Computed values

- monoclinic Be4N4Zr (space group C2/c): r2SCAN meta-GGA modulus of elasticity in shear 128 GPa, modulus of elasticity 320 GPa
- cubic Co2HfZn (space group Fm-3m): r2SCAN meta-GGA modulus of elasticity in shear 74 GPa, modulus of elasticity 190 GPa
- KTi6Ru6Al2Bi2 (space group P-4m2): r2SCAN meta-GGA modulus of elasticity in shear 55 GPa, modulus of elasticity 135 GPa
- monoclinic IrSb2 (space group P21/c): r²SCAN+rVV10 modulus of elasticity in shear 84 GPa, modulus of elasticity 209 GPa
- NiCu2Be2 (space group P4/mbm): r2SCAN meta-GGA modulus of elasticity in shear 83 GPa, modulus of elasticity 213 GPa
- triclinic Cu2O5Ti2 (space group P-1): r2SCAN meta-GGA modulus of elasticity in shear 22 GPa, modulus of elasticity 58 GPa
- triclinic I2NbSTe (space group P-1): r²SCAN+rVV10 modulus of elasticity in shear 13 GPa, modulus of elasticity 33 GPa
- HgZn4BeTe6 (space group Cm): r²SCAN+rVV10 modulus of elasticity in shear 24 GPa, modulus of elasticity 63 GPa
- GdTi4C2O4 (space group Cmcm): r2SCAN meta-GGA modulus of elasticity in shear 142 GPa, modulus of elasticity 350 GPa
- Ru2TiAl (space group I4/mmm): r2SCAN meta-GGA modulus of elasticity in shear 101 GPa, modulus of elasticity 263 GPa
- triclinic Cu2O11Ti5 (space group P1): r²SCAN+U modulus of elasticity in shear 36 GPa, modulus of elasticity 94 GPa
- rhombohedral BCPSi (space group R3m): r²SCAN+rVV10 modulus of elasticity in shear 175 GPa, modulus of elasticity 402 GPa